Calculated properties

crystal; space group; theory; result; experiment
BaNb2MoO6; Cmcm; r2SCAN; "mass density 5.87 g/cm³; E_compound − E_competing phases 57 meV per atom; E_coh 6.49 eV per atom"; -
rhombohedral Ti3GaAlC2; #160; r2SCAN; "mass density 4.81 g/cm³; E_coh 5.86 eV per atom; N(E_F) 0.204 per eV per atom"; -
CsTa4Ru7Ge2As4; I-4m2; r2SCAN+rVV10; "mass density 9.93 g/cm³; E_compound − E_competing phases 116 meV per atom; E_coh 6.00 eV per atom; N(E_F) 0.51 per eV per atom"; -
trigonal CsHf2N3; #164; r2SCAN; "mass density 9.64 g/cm³; E_compound − E_competing phases 4 meV per atom; E_coh 6.10 eV per atom"; -
Chevrel-phase NdMo6S8; -; r2SCAN; "mass density 5.82 g/cm³; E_compound − E_competing phases -48 meV per atom; N(E_F) 0.40 per eV per atom"; -
Er8Os5Cu3; Pmm2; r2SCAN; "mass density 11.75 g/cm³; E_compound − E_competing phases 104 meV per atom; N(E_F) 0.70 per eV per atom"; -
orthorhombic ThSi2N4; #62; r2SCAN; "mass density 7.73 g/cm³; E_compound − E_competing phases 478 meV per atom; E_coh 5.90 eV per atom"; -
Ag6HgAl6O13; P-1; r2SCAN; "mass density 6.83 g/cm³; E_compound − E_competing phases 50 meV per atom; E_coh 4.92 eV per atom"; -
orthorhombic ZnVF7; #74; r2SCAN+rVV10; "mass density 3.42 g/cm³; E_compound − E_competing phases 46 meV per atom; E_coh 4.21 eV per atom"; -
AcAsS; Pnma; r2SCAN; "mass density 6.93 g/cm³; E_compound − E_competing phases -86 meV per atom; E_coh 5.02 eV per atom"; -
Mg2RhGa; P63/mmc; r2SCAN+rVV10; "mass density 5.30 g/cm³; E_compound − E_competing phases 15 meV per atom; E_coh 3.59 eV per atom; N(E_F) 0.57 per eV per atom"; -
orthorhombic La4BiSe3; #47; r2SCAN+rVV10; "mass density 6.88 g/cm³; E_compound − E_competing phases 36 meV per atom; E_coh 5.44 eV per atom; N(E_F) 0.56 per eV per atom"; -
Cs2Ca6Au2PbSb3; P4mm; r2SCAN+rVV10; "mass density 5.34 g/cm³; E_compound − E_competing phases 97 meV per atom; E_coh 3.29 eV per atom; N(E_F) 0.25 per eV per atom"; -
hexagonal MoReB4; #187; r2SCAN; "mass density 9.71 g/cm³; E_compound − E_competing phases 57 meV per atom; E_coh 6.72 eV per atom; N(E_F) 0.28 per eV per atom"; -
CsIr2Ge2; I4/mmm; r2SCAN; "mass density 8.80 g/cm³; E_coh 4.85 eV per atom; N(E_F) 0.537 per eV per atom"; -
monoclinic TmLuCl6; #5; r2SCAN; "mass density 3.79 g/cm³; E_compound − E_competing phases 0 meV per atom"; -
CaRhSn2; Cmcm; r2SCAN; "mass density 7.10 g/cm³; E_compound − E_competing phases -32 meV per atom; E_coh 4.18 eV per atom; N(E_F) 0.35 per eV per atom"; -
triclinic Fe2GaV3O12; #2; r2SCAN+U; "mass density 3.77 g/cm³; E_compound − E_competing phases -1 meV per atom"; -
trigonal KNa2Zr5Ni4Cu2Sn6; #156; r2SCAN; "mass density 5.70 g/cm³; E_compound − E_competing phases 53 meV per atom; E_coh 4.39 eV per atom; N(E_F) 0.15 per eV per atom"; -
monoclinic Hf4AsN4Te; #10; r2SCAN; "mass density 10.26 g/cm³; E_coh 6.56 eV per atom; N(E_F) 0.12 per eV per atom"; -
monoclinic Fe2(SeO3)2(SeO4); #15; r2SCAN+U; "mass density 3.89 g/cm³; E_compound − E_competing phases 8 meV per atom"; -
gahnite (zinc aluminate); -; r2SCAN; "mass density 4.62 g/cm³; E_compound − E_competing phases -66 meV per atom; E_coh 5.75 eV per atom"; density = 4.58 g/cm³ (spinel, specific gravity)
tetragonal TiMoTe; #129; rev-vdW-DF2; "mass density 7.56 g/cm³; E_compound − E_competing phases 120 meV per atom; N(E_F) 0.54 per eV per atom"; -
monoclinic Hf3Nb2Sb3; #12; r2SCAN; "mass density 11.02 g/cm³; E_compound − E_competing phases 110 meV per atom; E_coh 5.36 eV per atom; N(E_F) 0.52 per eV per atom"; -
Zr2GeO6; C2/c; r2SCAN; "mass density 5.92 g/cm³; E_coh 6.67 eV per atom"; -
HfTi4O10; P-421m; r2SCAN+U; "mass density 5.40 g/cm³; E_compound − E_competing phases 28 meV per atom"; -
tetragonal TiNbV2O9Cl; #85; r2SCAN+U+rVV10; "mass density 3.58 g/cm³; E_compound − E_competing phases 6 meV per atom"; -
orthorhombic V4Mn3Cu; #51; r2SCAN; "mass density 6.96 g/cm³; E_compound − E_competing phases 22 meV per atom; E_coh 4.18 eV per atom; N(E_F) 0.57 per eV per atom"; -
triclinic CaMgMo6S8; #1; r2SCAN+rVV10; "mass density 5.02 g/cm³; E_compound − E_competing phases 3 meV per atom; E_coh 5.13 eV per atom"; -
monoclinic Cs2GaTaSe3S2; #5; r2SCAN+rVV10; "mass density 4.88 g/cm³; E_compound − E_competing phases 20 meV per atom; E_coh 4.25 eV per atom"; -
tetragonal Co3Ga2Sn; #129; r2SCAN; "mass density 8.27 g/cm³; E_coh 3.75 eV per atom; N(E_F) 0.412 per eV per atom"; -
Tl3Ta3O10; I41/amd; r2SCAN; "mass density 9.76 g/cm³; E_compound − E_competing phases -14 meV per atom; E_coh 6.03 eV per atom"; -